Simulation summary

| Crystal | Symmetry | Method | Remark | Excess enthalpy over a mechanical mixture of R3 Lu$_2$ScAlO$_6$ and R3 In$_2$ScAlO$_6$ [meV atom⁻¹] |
|---|---|---|---|---|
| LuInScAlO$_6$ | R3 | DFT-HSE06 | doubtful: it includes the strain energy of another functional's geometry | -4.242 |